First-principles data

monoclinic Cs2Au2Cd3 [No. 12] | r2SCAN meta-GGA | unscreened plasma frequency: 3.69 eV | √⟨v_F²⟩: 7.16 ×10⁵ m/s | ρ_0 × λ: 28.3 ×10⁻¹⁶ Ω m² | min. plasma freq.: 1.74 eV | largest principal value of ω_p: 4.80 eV | figure of merit ρλ along the optimal transport axis: 18.0 ×10⁻¹⁶ Ω m²
cubic Zr6Rh16Si7 [No. 225] | r2SCAN meta-GGA | Zr 4d projected DOS at the Fermi level (states/eV per Zr atom): 0.63 | Rh 4d projected DOS at the Fermi level (states/eV per Rh atom): 0.43 | Si 3p projected DOS at the Fermi level (states/eV per Si atom): 0.32
monoclinic Cu2HfTe2S [No. 12] | r2SCAN meta-GGA | VB1–VB2 splitting: 0.23 eV
ScCoNiSn [F-43m] | r2SCAN meta-GGA (remark: metallic, and in good metals electrons carry most of the heat) | B/G ratio: 1.72 | v_l: 5.55 km s⁻¹ | speed of sound (transverse waves): 3.17 km s⁻¹ | mean sound velocity v_m: 3.53 km s⁻¹ | θ_D: 424 K | minimum lattice thermal conductivity: 1.1 W m⁻¹ K⁻¹
Rb3Ag4Br9 [R-3m] | r2SCAN+rVV10 | closest Ag–Br contact distance: 2.69 Å | closest Rb–Br contact distance: 3.46 Å
orthorhombic Tl2MnAs2S5 [No. 64] | r2SCAN meta-GGA | formation energy: -0.48 eV per atom
monoclinic CrGe2F6 [No. 15] | r2SCAN+U+rVV10 | mass per unit volume: 4.07 g cm⁻³
tetragonal Zr4NiGe [No. 97] | r2SCAN meta-GGA | imaginary part of the interband dielectric function at 3 eV: 12 | imaginary part of the interband dielectric function at 5 eV: 9.0
Rb2KLiBr4 [Imma] | r2SCAN+rVV10 shifted to the HSE06 gap | index of refraction along a at a wavelength of 589 nm: 1.68 | n (E ∥ b, λ = 589 nm): 1.67 | n_c(589 nm): 1.68
monoclinic AgPd3Se6 [No. 11] | r2SCAN meta-GGA | smallest selenium–selenium separation d_min: 2.40 Å | closest Pd–Se contact distance: 2.44 Å | closest Ag–Se contact distance: 2.63 Å
monoclinic Cu5Ge2Se7 [No. 5] | r2SCAN meta-GGA | theoretical band-gap energy: 0.00 eV
monoclinic Pd4Ag3Zn2 [No. 12] | r2SCAN meta-GGA | volume per atom: 15.3 Å^3/atom
tetragonal ErMo2Al4 [No. 139] | r2SCAN meta-GGA | shear modulus G: 93.9 GPa | modulus of elasticity: 231 GPa | Poisson's coefficient ν: 0.23 | mass per unit volume: 6.51 g cm⁻³ | bulk modulus: 143 GPa | universal elastic anisotropy index: 0.25
orthorhombic LaRh2As [No. 63] | r2SCAN meta-GGA | real part of the relative permittivity at 633 nm: 4.9 | dielectric loss factor ε″ at 633 nm wavelength: 18
BaMgZn2 [Pnma] | r2SCAN meta-GGA | shear modulus G: 14.5 GPa | modulus of elasticity: 38.0 GPa | Poisson's coefficient ν: 0.31 | mass per unit volume: 4.51 g cm⁻³ | bulk modulus: 32.6 GPa | universal elastic anisotropy index: 0.45
monoclinic C6H5Cl2NaO4S [No. 14] | HSE06 hybrid DFT | theoretical band-gap energy: 4.79 eV